Relaxed structures from a DFT study of interstitial O near the interface of amorphous HfO2 on amorphous InGaZn4O7

They can include metastable forms and reference structures, such as a clean host or a free molecule. Learned potentials proposed many of the starting structures, and made any amorphous part.

A periodic cell (Ga22Hf80In22O315Zn88, charge -2), relaxed in HSE06:
527
Lattice="11 11 0 -11 11 0 0 0 26.5684" pbc="T T T"
O -6.598 8.59 0.031
O 4.302 8.583 0.217
O -0.048 7.095 0.541
O -0.053 18.069 0.545
O 2.932 6.442 0.642
O 2.961 17.437 0.606
O 7.787 13.284 0.698
In 1.532 2.495 0.829
In 1.502 13.499 0.84
O -4.239 8.948 0.915
O -1.272 9.468 0.897
O -1.255 20.419 0.902
Zn 0.14 21.783 1.045
Zn -3.681 7.088 1.097
O 6.608 8.796 1.143
Zn 0.173 10.767 1.056
Zn -3.664 17.988 1.147
O -4.82 5.503 1.303
Zn -8.129 8.359 1.326
Zn 5.89 12.894 1.333
O -4.882 16.467 1.329
O 1.29 4.454 1.444
O -9.118 9.96 1.408
O -5.832 10.968 1.442
Zn -5.107 12.775 1.403
Zn 2.783 8.311 1.504
O 1.864 9.958 1.538
In -3.01 10.486 1.541
O 5.239 11.073 1.545
O 1.309 15.46 1.451
In 7.941 10.245 1.761
O -0.122 1.65 1.918
Zn 4.415 16.967 1.905
Ga -1.915 2.289 2.024
Zn 4.366 5.951 1.99
O -0.115 12.575 2.011
Zn 3.367 11.053 2.144
Zn -0.842 7.862 2.18
Zn -7.664 11.035 2.151
O -3.171 12.413 2.247
Zn -0.825 18.861 2.212
Zn -5.48 9.204 2.513
O -8.374 12.816 2.46
O 2.647 12.855 2.468
O -5.609 14.144 2.632
Zn -4.05 4.342 2.679
Ga -1.692 13.339 2.743
O 5.46 14.159 2.693
O -2.119 15.093 2.691
Zn -4.108 15.306 2.719
O -2.116 3.942 2.775
O -2.568 7.14 2.775
O -6.741 7.775 2.753
Zn 5.467 8.929 2.752
O -2.565 18.175 2.786
O 4.082 7.69 2.939
O 8.57 11.771 2.98
Zn 1.441 5.093 3.215
Zn 1.475 16.169 3.206
O 3.441 5.317 3.632
O -3.889 9.943 3.557
O 3.468 16.416 3.601
Zn 0.901 1.781 3.689
O 0.091 6.453 3.668
O 6.887 9.784 3.746
Zn 0.992 12.823 3.715
In 3.74 14.198 3.748
O 0.134 17.501 3.679
In -7.302 14.134 3.753
O -0.773 9.12 3.933
O -6.835 10.379 3.912
O -0.786 20.147 3.944
O 3.947 10.496 4.001
In -1.941 5.587 4.131
In -1.973 16.678 4.132
Zn -2.81 8.556 4.345
O 1.691 3.487 4.412
Zn 9.673 11.055 4.439
Zn -5.15 11.222 4.414
O 1.728 14.516 4.426
Zn 5.705 11.175 4.464
O -1.05 12.847 4.481
Ga 3.719 18.104 4.453
O -3.918 4.854 4.623
O 2.128 8.303 4.63
Zn 8.223 8.699 4.638
O -3.929 15.833 4.629
O 2.245 19.302 4.615
Ga 3.522 6.925 4.687
Zn -0.905 10.908 4.7
Ga 0.351 7.896 4.799
Ga 0.424 18.986 4.765
O -9.384 11.299 4.992
O -0.524 1.665 5.123
Ga -8.126 9.999 5.137
O 1.26 11.284 5.097
O -6.012 13.02 5.061
O 4.983 13.042 5.079
Ga 2.69 9.979 5.171
Zn -4.683 14.335 5.507
Zn 6.372 14.325 5.473
O -5.917 7.387 5.635
O -2.713 7.149 5.664
O 5.002 7.358 5.71
O -2.762 18.121 5.716
Zn 1.072 4.591 5.94
O -0.957 4.923 5.897
Zn 1.008 15.638 5.922
O -0.982 15.918 5.854
Zn -4.478 6.117 6.065
O 8.754 10.326 6.062
Zn -1.457 14.025 6.08
Zn -4.517 17.118 6.066
Zn -1.382 3.028 6.213
O 2.389 6.055 6.231
O -2.085 10.471 6.155
Ga 0.988 1.32 6.429
O -4.978 10.856 6.393
O 2.27 16.993 6.43
O 5.924 10.819 6.461
O 0.071 7.908 6.612
O 0.045 18.92 6.559
Zn -5.622 8.97 6.745
Ga 1.175 12.3 6.664
O 7.751 13.387 6.744
Zn 5.278 8.921 6.836
Zn -6.428 12.247 6.78
Zn 4.646 12.313 6.821
O -3.247 13.427 6.751
O -7.582 9.549 6.872
O 3.227 9.473 6.906
Ga 7.623 11.469 6.947
O 0.432 13.935 6.931
O -5.649 15.513 6.901
O 5.361 15.502 6.897
Ga -3.33 11.529 6.969
O 0.566 3.035 7.071
In -1.541 6.531 7.326
In -1.541 17.535 7.329
Zn -0.86 20.572 7.276
Zn -0.853 9.55 7.354
O 2.837 12.108 7.434
O -8.254 12.156 7.405
Zn 3.706 5.303 7.511
Zn 3.693 16.257 7.503
Zn 2.007 7.672 7.56
Zn 1.908 18.561 7.603
O 0.094 0.25 7.672
O 0.17 11.219 7.761
O -3.363 5.51 8.013
O -3.354 16.496 8.032
O -4.669 8.331 8.36
O 6.281 8.322 8.424
Ga -8.358 10.493 8.402
In 6.585 14.648 8.424
In -4.429 14.664 8.431
Ga 2.651 10.441 8.515
O -5.784 13.036 8.485
O 5.239 13.022 8.547
O -1.657 8.392 8.745
Zn 0.649 14.878 8.712
O -0.305 16.571 8.733
O -1.614 19.402 8.727
Zn 0.654 3.916 8.793
O -0.315 5.609 8.774
O 3.502 6.889 8.785
O 7.694 11.243 8.752
O -3.315 11.271 8.775
O 1.503 20.072 8.808
O 1.491 9.045 8.935
O 2.608 15.121 8.943
O 3.507 17.876 8.885
O 2.621 4.183 8.974
Zn -7.744 13.337 9.152
Zn 3.321 13.341 9.249
Ga 0.239 0.942 9.369
Zn -6.399 8.379 9.445
Ga 0.263 11.914 9.472
In -4.272 6.458 9.614
O 4.194 10.243 9.639
O -6.832 10.273 9.586
Zn 5.762 11.505 9.621
Zn -5.293 11.56 9.606
In -4.251 17.494 9.608
Zn 4.577 8.313 9.676
O -0.358 2.586 9.823
In 7.722 9.341 9.823
In -3.353 9.355 9.81
O -8.985 11.769 9.843
O -0.304 13.585 9.815
O 2.06 11.781 9.861
O 5.36 15.891 10.046
O -5.633 15.949 10.071
In -0.144 8.922 10.239
In -0.052 19.965 10.233
O -0.878 10.87 10.398
O 10.129 10.9 10.367
Zn 8.306 12.355 10.417
O -3.657 14.128 10.415
O 7.387 14.119 10.404
In 3.329 5.563 10.451
Ga -0.743 5.938 10.496
Zn -2.776 12.356 10.453
In 3.313 16.506 10.466
Ga -0.708 16.943 10.462
O -4.964 7.989 10.848
O -2.587 6.117 10.905
O 6.228 8.047 10.933
O -2.551 17.132 10.872
O -6.97 13.13 11.026
O 0.546 18.153 11.028
O 0.438 7.178 11.147
O -4.145 11.002 11.093
O 6.95 11.009 11.104
O 4.081 13.103 11.081
Zn 5.59 14.348 11.367
Zn -5.463 14.368 11.359
O -2.116 8.891 11.485
In -7.686 10.998 11.51
O -1.997 19.875 11.489
Zn -2.556 4.258 11.632
O 3.737 7.328 11.618
In 3.354 11.021 11.567
Zn -2.577 15.286 11.612
O -0.536 4.561 11.722
O -0.571 15.575 11.71
Zn -0.237 2.611 11.767
Zn -0.241 13.646 11.769
O -9.405 9.821 11.943
O 1.61 9.926 12.013
Zn 2.022 8.062 12.125
O 2.296 15.623 12.087
O 3.703 17.902 12.107
O 2.409 4.736 12.163
Zn -1.549 10.624 12.245
Zn 9.467 10.624 12.238
Zn 2.041 18.966 12.162
O -1.923 12.602 12.286
O 9.092 12.602 12.316
Zn -8.264 13.716 12.381
Zn 2.747 13.702 12.422
Zn -2.721 18.41 12.519
Zn -2.694 7.402 12.558
Ga -5.838 7.954 12.562
Ga 5.184 8.032 12.588
O -6.306 9.732 12.569
O 4.769 9.832 12.638
Zn -4.651 10.79 12.943
O 1.033 1.861 12.975
Zn 6.441 10.827 12.957
O 1.012 12.893 12.989
Zn 0.606 5.494 13.068
Zn 0.569 16.454 13.074
O -5.849 15.011 13.193
O 5.158 15.033 13.166
O -4.459 7.048 13.419
O 6.523 7.037 13.426
O -7.241 11.931 13.443
O 3.697 11.995 13.498
O -2.815 15.108 13.537
O -2.799 4.12 13.559
Zn 3.501 16.151 13.614
Zn -9.944 10.871 13.691
Zn 1.067 10.904 13.725
Zn 3.494 4.984 13.81
O 1.478 7.171 13.751
O -4.452 12.618 13.8
O 6.555 12.648 13.804
O 1.369 18.142 13.777
O -1.421 6.689 13.88
O -0.783 9.978 13.879
Ga -2.731 13.284 13.853
Ga 8.284 13.293 13.873
O -1.482 17.685 13.888
O -0.793 20.994 13.908
Zn -4.497 5.104 13.976
Zn -4.494 16.101 13.956
Zn -0.206 8.138 14.316
O -3.835 9.607 14.286
O 7.187 9.602 14.304
Zn -0.276 19.131 14.341
O 2.935 3.147 14.393
O 2.958 14.255 14.419
O -0.043 4.307 14.629
Zn -6.922 10.261 14.595
Zn 4.099 10.311 14.623
O -0.071 15.296 14.641
O -6.483 8.223 14.737
O 4.517 8.181 14.661
Hf -6.191 13.211 14.691
Hf 4.811 13.27 14.686
O -8.812 9.743 14.895
O 2.226 9.764 14.946
Hf 1.106 2.689 15.006
Hf 1.141 13.727 14.986
O -1.699 12.527 15.168
O 9.315 12.563 15.203
Hf -1.701 5.282 15.34
Hf -1.727 16.281 15.346
Hf 2.606 7.739 15.438
Hf -2.249 10.332 15.371
Hf 8.752 10.333 15.41
O 3.096 16.791 15.434
Hf 2.568 18.74 15.417
O 3.071 5.763 15.516
Hf -4.489 7.866 15.526
Hf 6.516 7.855 15.539
O -3.718 5.925 15.603
O -10.045 11.849 15.595
O 0.98 11.89 15.603
O -3.74 16.898 15.607
O -6.22 11.682 16.028
O 4.798 11.73 16.033
O -5.948 14.77 16.038
O 5.101 14.817 16.02
O 0.667 7.955 16.14
O -2.519 8.37 16.114
O -2.531 19.359 16.147
O -2.805 3.802 16.228
O -2.81 14.759 16.203
O 0.638 18.981 16.169
O -0.724 10.013 16.604
O -3.443 11.451 16.566
O 7.571 11.468 16.59
O -0.76 21.014 16.679
O 1.875 3.279 16.794
O 1.822 14.342 16.814
Hf -9.695 10.273 16.872
Hf 1.331 10.305 16.874
O -5.619 6.577 17.006
O 5.401 6.598 17.024
O -5.114 9.103 17.021
O 5.85 9.133 16.992
O -1.153 6.064 17.111
Hf 3.374 15.663 17.109
O -1.173 17.046 17.117
Hf 3.38 4.62 17.192
O -8.096 8.775 17.187
O 2.928 8.766 17.219
Hf -2.257 13.077 17.203
Hf 8.745 13.118 17.227
Hf -4.411 4.719 17.358
Hf -4.403 15.688 17.357
Hf -0.879 8.071 17.453
Hf -0.894 19.041 17.508
Hf -5.14 11.07 17.682
Hf 5.868 11.101 17.695
O -0.672 3.54 17.892
O -0.765 14.522 18.039
O -9.07 11.7 18.073
O 1.949 11.734 18.079
Hf -6.524 7.928 18.183
Hf 4.51 7.942 18.218
O -0.868 1.075 18.337
O -0.859 12.037 18.295
O -3.769 13.809 18.297
O 7.164 13.819 18.253
O 2.968 17.241 18.32
O 3.027 6.242 18.378
Hf 0.905 2.308 18.511
Hf 0.889 13.322 18.515
O -6.098 15.242 18.513
O 4.862 15.272 18.474
O 0.351 9.414 18.633
O -3.295 5.802 18.713
O -3.318 16.719 18.684
O 0.346 20.391 18.675
O -2.224 8.65 18.919
O -6.272 9.875 18.967
O 4.768 9.891 19.008
O -3.522 11.247 19.035
O -2.238 19.674 18.972
Hf -1.394 5.102 19.112
O 7.48 11.267 19.071
O 2.334 3.816 19.177
O -5.907 12.474 19.221
O 5.086 12.482 19.224
O 2.289 14.815 19.212
Hf -1.463 16.109 19.177
O 0.348 6.891 19.326
O 0.266 17.843 19.318
Hf -1.648 10.603 19.576
Hf 9.375 10.625 19.593
O -5.365 7.4 19.822
O 5.687 7.486 19.889
O -2.218 3.514 20.072
Hf 1.869 5.689 20.102
Hf -6.816 14.217 20.106
Hf 4.166 14.227 20.057
Hf 1.824 16.678 20.085
Hf -3.33 7.647 20.268
Hf -3.803 12.973 20.308
Hf 7.221 13.009 20.32
Hf 7.681 7.806 20.426
Hf 1.079 8.779 20.369
O -2.357 14.616 20.353
Hf 1.063 19.776 20.416
O 0.641 1.992 20.507
O 0.602 12.998 20.509
O -8.596 10.3 20.577
O 2.406 10.328 20.582
Hf -6.635 10.953 20.567
Hf 4.367 10.991 20.591
O 2.738 18.551 20.641
O -0.039 4.686 20.681
O 2.772 7.591 20.671
O -0.085 15.676 20.735
O -2.027 12.117 20.846
O -2.023 6.34 20.899
O 8.984 12.078 20.896
O -2.062 17.408 20.935
O -0.126 10.338 21.039
O 5.875 14.444 21.036
O -5.1 14.41 21.105
O -0.112 21.344 21.091
O 3.556 4.944 21.194
O -7.659 12.649 21.186
O 3.316 12.683 21.16
O 3.538 15.964 21.196
O -2.642 9.493 21.279
O 8.377 9.563 21.356
O -4.835 11.509 21.435
Hf -1.025 2.749 21.541
O 6.139 11.588 21.53
Hf -1.011 13.743 21.57
Hf -6.303 7.351 21.67
Hf 4.713 7.484 21.721
Hf -9.422 11.709 21.832
Hf 1.573 11.74 21.837
O -6.249 9.409 21.868
O -0.045 7.966 22.038
O 4.688 9.524 21.992
O -4.265 7.938 22.13
O -0.053 18.969 22.071
O 1.408 5.928 22.305
O 6.694 8.109 22.257
O 7.956 13.781 22.335
O 1.389 16.908 22.31
Hf -0.771 5.894 22.441
Hf -0.792 16.902 22.459
O -5.242 5.859 22.64
O 5.776 5.939 22.615
Hf -4.35 9.996 22.672
O -3.144 13.558 22.65
O -0.153 1.144 22.937
Hf -1.072 9.864 22.859
Hf 9.818 10.008 22.91
Hf 6.564 10.18 22.9
O 1.659 14.166 22.914
Hf 6.524 15.028 22.92
O 1.771 3.246 22.963
O -9.315 9.693 23.016
O 1.543 9.718 22.996
O -0.168 12.125 22.958
Hf -4.45 15.109 22.952
O -0.655 3.952 23.148
Hf 2.967 4.684 23.144
Hf 2.888 15.589 23.117
O -0.733 14.946 23.199
O -2.689 5.492 23.446
O 3.561 7.253 23.363
Hf 1.537 7.696 23.442
O 3.571 18.291 23.354
O -2.696 10.893 23.524
O -2.725 16.546 23.455
Hf 1.523 18.691 23.458
O 4.57 14.414 23.56
O -6.355 14.508 23.623
O 8.255 11.041 23.67
O -2.146 8.273 23.778
O 2.432 11.936 23.752
O -8.645 11.984 23.778
O -2.23 19.392 23.866
Hf -3.868 7.062 24.084
Hf 7.099 7.128 24.138
O -5.26 11.606 24.212
O 5.805 11.638 24.437
Hf 0.573 2.451 24.472
O -0.03 6.733 24.46
O -4.881 8.898 24.454
Hf 0.481 13.46 24.504
O -0.077 17.728 24.46
O 5.931 8.87 24.582
Hf -3.263 12.498 24.617
O -0.207 20.688 24.743
Zn -1.861 4.086 24.793
O -0.228 9.684 24.774
Hf -6.927 12.87 24.814
O 2.435 16.647 24.809
O 2.457 5.686 24.855
Hf 4.059 12.862 24.862
O 7.15 14.497 24.855
O -3.823 14.588 24.938
Zn -1.886 15.16 24.89
O -1.419 2.09 25.048
Hf -9.143 10.404 25.002
Hf 1.84 10.431 24.985
O -1.485 13.098 25.111
O -5.376 6.111 25.238
O 2.161 8.423 25.246
Hf 7.763 12.469 25.218
O 5.585 6.117 25.258
O 2.117 19.365 25.29
Hf -7.093 7.109 25.423
Hf 3.896 7.165 25.483
O 2.349 13.898 25.543
O 2.427 2.907 25.576
Hf -1.144 8.09 25.64
O -0.006 4.093 25.694
O -7.312 11.014 25.712
O -0.048 15.108 25.73
Hf -1.152 19.127 25.671
O 3.647 11.019 25.803
O -2.808 7.005 25.907
O -2.826 18.035 25.944
O 0.839 0.871 26.023
Hf -5.425 10.168 26.021
O 0.817 11.874 26.044
Hf 5.514 10.089 26.234
Zn -5.115 15.385 26.236
Zn 5.998 15.394 26.224
O -3.684 11.343 26.266
O -5.881 13.58 26.347
Hf 1.085 5.615 26.388
O 7.439 10.858 26.377
O 4.997 13.714 26.364
Hf 1.083 16.624 26.38
